Simulation summary

## In2SSe (#156)
PBE+D3(BJ) results
a-axis length: 3.958 angstrom
unit cell dimension c: 16.33 angstrom
density: 5.106 g/cc
mean nearest-neighbor separation: 2.598 angstrom
average spacing between neighboring layers: 8.164 angstrom

## Mg3ZnO4 (Pm-3m)
rigid-ion Morse (force field) results
highest Γ-point phonon frequency of the simulation cell: 654.4 cm-1
mixing energy relative to ZnO and MgO in the Fm-3m structure: 2.529 meV per atom

## GeN4Si2 (#11)
WC results
calculated widest band gap in the vicinity of the Fermi level: 3.836 eV
calculated ε(lowest unoccupied) − ε(highest occupied): 3.836 eV

## SSeTi (#156)
PBE+D3(BJ) results
a-axis length: 3.418 angstrom
unit cell dimension c: 17.17 angstrom

## Mn2SiGe (P21)
DFT (PBE) results
cell volume per atom: 12.2 A^3/atom

## P2S6Sn (#146)
PBE+D3(BJ) results
formation energy per atom: -0.39 eV per atom

## thortveitite (O7Sc2Si2) (#12), Sc_Si^{×}, 33-atom host supercell, chemical potentials taken from the elemental phases
DFT (PBEsol) results
ΔEf: 2.70 eV

## CaO6PbTiZr (#82)
DFT (LDA) results
conduction-band effective mass: 0.97 m₀

## GeSn (11-20) surface (#166), 4.4 Å thick hydrogen-passivated film
DFT (PBE) results
distance between the slab's top and bottom atomic planes, not counting H: 2.282 angstrom
closest contact distance among atoms other than hydrogen: 2.470 angstrom

## P2S6TiV (#5)
PBE+D3(BJ) results
remark: doubtful
magnetization M: 0.10 μB per atom

## AlAsGaN (#160), V_Al^{×}, cell size N_atoms = 28
PBE+D3 results
DOS within ~0.4 eV of EF: 0.148 states/eV per atom

## Al6NbTa (#12), Nb_Al^{×} (next to 8 Al, 3 Nb and 1 Ta), 24-atom host supercell, chemical potentials taken from the elemental phases
PET-OMAD-S (machine-learned potential) results
ΔEf: 1.30 eV

## C54 Si2Ti (001) surface, film 6.4 angstroms in thickness
DFT (LDA) results
WF: 4.06 eV
observed: Si2Ti (Fddd): work function = 3.95 eV

## Cd4STe3 (#215)
PET-OMAD-S+D3(BJ) (machine-learned potential) results
cell volume per atom: 30.5 A^3/atom

## La3Nb2O14Y3 (#5)
DFT (r2SCAN) results
hole effective mass mh* harmonically averaged over directions: 1.753 m₀

## O4Pd3Sr (#223), V_Sr^{×}, cell size N_atoms = 32
DFT (r2SCAN) results
average outward displacement of the defect's nearest neighbors: 0.022 angstrom
maximum host-atom displacement: 0.057 angstrom

## WMoS4 (P-6m2), neutral S vacancy (next to 3 W), under +2.25% of biaxial strain in the (0001) plane, 24-atom cell, from the pure elements
MACE-MPA-0+D3(BJ) (machine-learned potential) results
ΔEf: 3.59 eV

## Al5Cu3Ru2 (#12), Ge_Al (next to 6 Al, 4 Cu and 4 Ru), Ge doping level: 20%
BLYP results
DOS within ~0.4 eV of EF: 0.290 states/eV per atom

## Si2Sr (001) surface (#213), film 6.5 angstroms in thickness
DFT (LDA) results
WF: 3.21 eV

## Bi2Se4Zn (#166)
PBE+D3(BJ) results
calculated band gap: 0.21 eV

## Hf3O8Sn (001) surface (#71), film 10.2 angstroms in thickness
DFT (PBEsol) results
calculated minimum direct energy gap: 1.853 eV

## HfO4Zr (100) surface (#59), film 3.6 angstroms in thickness
DFT (PBEsol) results
ionization potential: 6.14 eV

## HfSnO4 (I41md), neutral Hf-on-Sn antisite, 24-atom cell
DFT (r2SCAN) results
average outward displacement of the defect's nearest neighbors: 0.002 angstrom
maximum host-atom displacement: 0.013 angstrom

## AlN (10-10) surface, film 13.5 angstroms in thickness
PBE+D4 results
remark: doubtful: it includes the strain energy of another functional's geometry
surface energy: 2.54 J m-2